Simulation summary

formula & system & method & remark & net energy change of the relaxed slab plus any departed species at rest, relative to the pristine slab and the free projectile [eV] \\
\hline
clean Si(100)-p(2×2) asymmetric-dimer surface after addition of 10.2 Cl/nm² & one impact of a neutral 25 eV Ar atom, incident along the normal, aimed at a point 0.1 Å from the highest atom, which is Cl, on a line that passes 0.10 Å from Cl 1.0 Å above the top and 1.68 Å from Si at the top, slab at 0 K & r²SCAN+rVV10 on r²SCAN geometries & not checked against measurements; a longer run might end differently; one trajectory, not a mean & 3.69 \\